DFT results

bare Si(100), with buckled dimers (p(2×2)) versus amorphous Al2O3 with 7.2 OH per nm², initial uptake of (tert-butyl)phosphine with no inhibitor, precursor at 10 Pa by transition-state theory on HSE06-D3(BJ)//r2SCAN+rVV10 (no better than guessing on published processes) (remark: r2SCAN+rVV10 missed its lab check on sticking probabilities; first steps on ideal surfaces, not a film's selectivity; one patch of a glass that a learned potential made; the limits are for a further step that takes 1 s or no time; the slab has a lower form; this approach missed its lab check on selectivity; uptake on Al2O3 may be too low; uptake on bare Si may be too low) → lower limit of log10 of the uptake rate on bare Si over that on Al2O3 (400 °C) 9.2, lower limit of log10 of the uptake rate on bare Si over that on Al2O3 (500 °C) 6.5, lower limit of log10 of the uptake rate on bare Si over that on Al2O3 (600 °C) 4.7, upper limit of log10 of the uptake rate on bare Si over that on Al2O3 (400 °C) 16.8, upper limit of log10 of the uptake rate on bare Si over that on Al2O3 (500 °C) 15.6, upper limit of log10 of the uptake rate on bare Si over that on Al2O3 (600 °C) 14.3